Calculated properties

- dissociation of adsorbed CHCHCHCCH into adsorbed CHCHCCH and CH on Si-terminated hexagonal MoSi2(10-11): harmonic transition-state theory on r2SCAN+rVV10//rev-vdW-DF2 (remark: the same calculation in rev-vdW-DF2 missed its lab check on barriers) log10(k_f/s⁻¹) at 200 °C -1.1, log10(k_f/s⁻¹) at 300 °C 1.4, log10(k_f/s⁻¹) at 400 °C 3.2, lg(k_rev/s⁻¹) at 300 °C, site-normalised, unit coverages -2.4
- CCHCHCHC(C)CHC* + O* → CCHC(C)CHCCHC* + OH* on Ru(10-11): harmonic transition-state theory on rev-vdW-DF2 (remark: this method missed its lab check on barriers) log10 of the forward rate coefficient in s⁻¹ per surface site at 200 °C, for unit coverages of the reactants -0.4, log10 of the forward rate coefficient in s⁻¹ per surface site at 300 °C, for unit coverages of the reactants 2.0, log10 of the forward rate coefficient in s⁻¹ per surface site at 400 °C, for unit coverages of the reactants 3.7, lg(k_rev/s⁻¹) at 300 °C, site-normalised, unit coverages 3.1
- MoNF3* decomposition to MoNF2* + F* over Mo/N-terminated β-Mo2N(001): harmonic transition-state theory on RPBE//rev-vdW-DF2 log10(k_f/s⁻¹) at 200 °C 5.3, log10(k_f/s⁻¹) at 300 °C 6.7, log10(k_f/s⁻¹) at 400 °C 7.7, lg(k_rev/s⁻¹) at 300 °C, site-normalised, unit coverages 9.4
- SiH2F(ads) → SiH2(ads) + F(ads) on Si-terminated Mo5Si3(110): harmonic transition-state theory on r2SCAN+rVV10//rev-vdW-DF2 (remark: the same calculation in rev-vdW-DF2 missed its lab check on barriers) log10(k_f/s⁻¹) at 200 °C -0.2, log10(k_f/s⁻¹) at 300 °C 2.0, log10(k_f/s⁻¹) at 400 °C 3.6, lg(k_rev/s⁻¹) at 300 °C, site-normalised, unit coverages 6.9